Simulation summary

Calculations on the reaction SiH2Cl2(g) → SiHCl2* + H* (dissociative adsorption) at the two atoms of one dimer (bare Ge and bare Ge) on biaxially strained (+1.5%) clean Ge(001)-(2×1) (surface supercell of 2.64 nm²) with r²SCAN+rVV10 yield a d(Si–Ge) at the TS (bond formed) of 2.69 Å, a d(H–Ge) at the TS (bond formed) of 1.77 Å, a TS bond length of the Si–H bond that is cleaved of 1.64 Å and a lower bound on the magnitude of the imaginary frequency at the transition state of 75 cm^-1. Calculations on the reaction SiH4(g) + H* → SiH3* + H2(g) (exchange with a surface group; the two bonds swap partners) at a surface Ge atom next to Si on (2×1) phase of H-covered Si(001) (surface supercell of 2.36 nm²) with r²SCAN+rVV10 yield a d(Si–Ge) at the TS (bond formed) of 2.74 Å, a TS distance between the two H atoms that become bonded of 1.10 Å, a TS bond length of the Si–H bond that is cleaved of 1.68 Å, a TS bond length of the Ge–H bond that is cleaved of 1.95 Å and a lower bound on the magnitude of the imaginary frequency at the transition state of 1328 cm^-1.